With r2SCAN on HSE06 geometries, we obtain for a W interstitial defect (W_{i}) in zinc-blende gallium monoarsenide (F-43m) (charge +1, spin 1/2, about C3v symmetry, nucleus: As with 4 Ga at 2.48 to 2.59 Å and 1 W at 2.78 Å, 2.78 Å from the atom with the most spin, mean of 3 alike) (remark: the isotropic part lacks core polarization; in a test radical the isotropic part was over 25% off the all-electron value) an isotropic ⁷⁵As hyperfine coupling a of 19.0 MHz and an axial ⁷⁵As hyperfine coupling b (A∥ = a + 2b) of 21.1 MHz.